HfZr3Si4 in #6 by r2SCAN meta-GGA -> hafnium electric field gradient (Vzz) -3.29 ×10²¹ V/m², Hf-site field-gradient asymmetry parameter 0.55, Hf quadrupolar coupling constant CQ (absolute value) 268 MHz, highest zero-field quadrupole resonance frequency of the Hf nuclei 55.6 MHz
Ca2Pd3ZnGa4 in #115 by r2SCAN meta-GGA -> calcium electric field gradient (Vzz) 1.17 ×10²¹ V/m², Ca-site field-gradient asymmetry parameter 0.20, Ca quadrupolar coupling constant CQ (absolute value) 1.15 MHz, highest zero-field quadrupole resonance frequency of the Ca nuclei 0.246 MHz, zinc electric field gradient (Vzz) 0.98 ×10²¹ V/m², Zn-site field-gradient asymmetry parameter 0.00
VMn2Rh in #123 by r2SCAN meta-GGA -> vanadium electric field gradient (Vzz) -0.04 ×10²¹ V/m², V-site field-gradient asymmetry parameter 0.00, V quadrupolar coupling constant CQ (absolute value) 0.053 MHz, highest zero-field quadrupole resonance frequency of the V nuclei 0.011 MHz, manganese electric field gradient (Vzz) 2.14 ×10²¹ V/m², Mn-site field-gradient asymmetry parameter 0.81
AgZnCl3 in C2/c by r²SCAN+rVV10 -> zinc electric field gradient (Vzz) -2.92 ×10²¹ V/m², Zn-site field-gradient asymmetry parameter 0.75, Zn quadrupolar coupling constant CQ (absolute value) 8.60 MHz, highest zero-field quadrupole resonance frequency of the Zn nuclei 2.37 MHz
CaPt2As2 in #129 by r2SCAN meta-GGA -> calcium electric field gradient (Vzz) -0.05 ×10²¹ V/m², Ca-site field-gradient asymmetry parameter 0.00, Ca quadrupolar coupling constant CQ (absolute value) 0.047 MHz, highest zero-field quadrupole resonance frequency of the Ca nuclei 0.010 MHz
Hf3Pd4In in #123 by r2SCAN meta-GGA -> palladium electric field gradient (Vzz) 1.58 ×10²¹ V/m², Pd-site field-gradient asymmetry parameter 0.08, Pd quadrupolar coupling constant CQ (absolute value) 25.1 MHz, highest zero-field quadrupole resonance frequency of the Pd nuclei 7.53 MHz, indium electric field gradient (Vzz) 0.45 ×10²¹ V/m², In-site field-gradient asymmetry parameter 0.00
Ti6Ni5Ga in #2 by r2SCAN meta-GGA -> gallium electric field gradient (Vzz) -3.29 ×10²¹ V/m², Ga-site field-gradient asymmetry parameter 0.54, Ga quadrupolar coupling constant CQ (absolute value) 13.6 MHz, highest zero-field quadrupole resonance frequency of the Ga nuclei 7.11 MHz
CsTlHfCl6 in #163 by r²SCAN+rVV10 -> hafnium electric field gradient (Vzz) 0.46 ×10²¹ V/m², Hf-site field-gradient asymmetry parameter 0.00, Hf quadrupolar coupling constant CQ (absolute value) 37.4 MHz, highest zero-field quadrupole resonance frequency of the Hf nuclei 8.01 MHz, chlorine electric field gradient (Vzz) 6.04 ×10²¹ V/m², Cl-site field-gradient asymmetry parameter 0.30
Nb5Pt3O in P63/mcm by r2SCAN meta-GGA -> oxygen electric field gradient (Vzz) -3.70 ×10²¹ V/m², O-site field-gradient asymmetry parameter 0.00, O quadrupolar coupling constant CQ (absolute value) 2.29 MHz, highest zero-field quadrupole resonance frequency of the O nuclei 0.688 MHz
Sb2(PO4)3 in R-3 by r2SCAN meta-GGA -> phosphorus electric field gradient (Vzz) 2.13 ×10²¹ V/m², P-site field-gradient asymmetry parameter 0.85
LaCeAl2O6 in #155 by r²SCAN+U -> lanthanum electric field gradient (Vzz) 2.86 ×10²¹ V/m², La-site field-gradient asymmetry parameter 0.86, La quadrupolar coupling constant CQ (absolute value) 14.2 MHz, highest zero-field quadrupole resonance frequency of the La nuclei 2.81 MHz, aluminum electric field gradient (Vzz) 0.063 ×10²¹ V/m², Al-site field-gradient asymmetry parameter 0.31
Cs2Cu(CO3)2 in #43 by r²SCAN+U -> cesium electric field gradient (Vzz) 5.06 ×10²¹ V/m², Cs-site field-gradient asymmetry parameter 0.43, Cs quadrupolar coupling constant CQ (absolute value) 0.419 MHz, highest zero-field quadrupole resonance frequency of the Cs nuclei 0.088 MHz, copper electric field gradient (Vzz) -10.5 ×10²¹ V/m², Cu-site field-gradient asymmetry parameter 0.20